First-principles data

* zinc-blende aluminum phosphide [F-43m, cubic], fluorine replacing phosphorus, off-centre F configuration, q = +2, n_def = 1 × 10^20 cm^-3, phonon–electron scattering omitted: PBEsol (partly with r2SCAN force constants) + T-matrix and Boltzmann transport (remark: the same calculation in r2SCAN missed its lab check on dopants that give free carriers; the defect's scattering is probably a little low) lattice thermal conductivity at 200 K 48.5 W/(m K), lattice thermal conductivity at 400 K 27.7 W/(m K), lattice thermal conductivity at 600 K 20.1 W/(m K)
* 3C-silicon carbide [F-43m, cubic], niobium replacing silicon, defect charge +1, concentration 1e20 cm⁻³, carrier-phonon scattering not included: PBEsol (partly with r2SCAN force constants) + T-matrix and Boltzmann transport (remark: the same calculation in r2SCAN missed its lab check on dopants that give free carriers; the defect's scattering is probably a little low; may not be converged in the phonon mesh; from a small supercell, whose images affect the defect strongly) lattice thermal conductivity at 200 K 265 W/(m K), lattice thermal conductivity at 400 K 152 W/(m K), lattice thermal conductivity at 600 K 109 W/(m K)
* diamond-cubic germanium [Fd-3m, cubic], ruthenium substitutional, uncharged defects, concentration 1×10^20 cm^-3: PBEsol (partly with r2SCAN force constants) + T-matrix and Boltzmann transport (remark: the same calculation in r2SCAN missed its lab check; from a small supercell, whose images affect the defect strongly; the host's gap nearly or wholly closes in this functional; sensitive to a small gap between the defect's levels) lattice thermal conductivity at 200 K 56.5 W/(m K), lattice thermal conductivity at 400 K 28.9 W/(m K), lattice thermal conductivity at 600 K 19.0 W/(m K)
* C [Fd-3m], Re on C's site, charge -1, no free-carrier scattering, 1e20 defects/cm³: PBEsol (partly with r2SCAN force constants) + T-matrix and Boltzmann transport (remark: the same calculation in r2SCAN missed its lab check on dopants that give free carriers; from a small supercell, whose images affect the defect strongly) lattice thermal conductivity at 200 K 490 W/(m K), lattice thermal conductivity at 400 K 430 W/(m K), lattice thermal conductivity at 600 K 390 W/(m K)